First-principles data

Within r2SCAN, the F dopant at the O site of amorphous In-Ga-O with cation ratio In:Ga = 3:1 (avg. over sites) (remark: a learned potential made the glass; not checked against measurements; a lower hop is often missed; one hop doesn't show how mobile it is) is found to have a minimum Ea for a single F hop (q = +1) of 1.75 eV.